Calculated properties

HF adsorbed on a fluorinated α-Al2O3(0001) surface bearing 5.1 terminal F/nm² and 5.1 bridging F/nm², coverage 0.73 per nm², intact by RPBE-D3//r2SCAN+rVV10 (remark: not checked against measurements; a bond of the surface opens) => adsorbate binding energy Eb (more negative = stronger binding) -0.50 eV
OH adsorbate on the (101) surface of α-cristobalite SiO2 with a single silanol coverage of 4.9 per nm², coverage 0.61 per nm², intact by HSE06-D3//r2SCAN+rVV10 (remark: the same calculation in r2SCAN+rVV10 missed its lab check) => adsorbate binding energy Eb (more negative = stronger binding) -0.53 eV
Al(CH3)I2 adsorbed at the Al-terminated γ-TiAl(110) surface by RPBE//rev-vdW-DF2 (remark: the same calculation in rev-vdW-DF2 missed its lab check; some starts fell apart, so it may be short-lived) => adsorption energy ΔE_ads (exothermic negative) -1.00 eV, formation energy (reference phases: Al(s), CH4(g), HI(g), H2(g)) -2.24 eV
pyridine adsorbed on chlorinated rutile TiO2(110), with 2.6 terminal Cl and 2.6 bridging Cl per nm², coverage 0.87 per nm², intact by HSE06-D3//r2SCAN+rVV10 (remark: not checked against measurements; depends on the slab's thickness) => adsorbate binding energy Eb (more negative = stronger binding) -1.67 eV
Mo(CO)6 on Si-terminated tetragonal MoSi2(112) with 19.4 preadsorbed Mo atoms per nm², 1.65 nm² cell by optB88-vdW//rev-vdW-DF2 (remark: the same calculation in rev-vdW-DF2 missed its lab check on clean surfaces; an adsorbed state may be short-lived) => adsorption energy ΔE_ads (exothermic negative) -4.94 eV
trisilylamine adsorbed on amorphous Si3N4 with 4.3 NH2 and 4.3 NH per nm², coverage 0.86 per nm², intact by r2SCAN+rVV10 (remark: not checked against measurements; one small patch, and a learned potential made the glass; the surface is metastable, as it has a lower form) => adsorbate binding energy Eb (more negative = stronger binding) -0.69 eV
atomic F adsorbed on bare CoSi2(111), ending in a Si-Co-Si trilayer, coverage 0.91 per nm² by vdW-DF2 (remark: not checked against measurements) => adsorbate binding energy Eb (more negative = stronger binding) -4.80 eV, energy of adsorption from half an isolated F2 molecule -3.88 eV
CH2CHOH* on Co(0001) by r2SCAN+rVV10//rev-vdW-DF2 (remark: the same calculation in rev-vdW-DF2 missed its lab check) => adsorption energy ΔE_ads (exothermic negative) -1.26 eV, ΔE_form with CH4, H2O and H2 gases as the energy reference 2.02 eV
O2 adsorbate on Ir(111) precovered with acetylacetonate (acac) at an areal density of 1.9 nm⁻², 1.61 nm² cell, acac: acetylacetonate by RPBE//rev-vdW-DF2 (remark: the same calculation in rev-vdW-DF2 missed its lab check on clean surfaces; an adsorbed state may be short-lived) => adsorption energy ΔE_ads (exothermic negative) -0.90 eV
HCOOH adsorbed on Ge(100)-(2×1), with one H on each dimer atom, coverage 0.78 per nm², intact by r2SCAN+rVV10 (remark: not checked against measurements) => adsorbate binding energy Eb (more negative = stronger binding) -0.34 eV
Si3H8 surface species on NiSi(010) with Ni and Si in the outermost layer (axis lengths b < a < c) by optB88-vdW//rev-vdW-DF2 (remark: the same calculation in rev-vdW-DF2 missed its lab check; an adsorbate has partly split; some starts fell apart, so it may be short-lived) => adsorption energy ΔE_ads (exothermic negative) -1.52 eV, formation energy relative to SiH4(g) and H2(g) -1.33 eV
SiH2(NEt2)2 adsorbed on Si(110), with one H on each top Si atom, coverage 0.60 per nm², intact by rev-vdW-DF2//r2SCAN+rVV10 (remark: not checked against measurements) => adsorbate binding energy Eb (more negative = stronger binding) -0.55 eV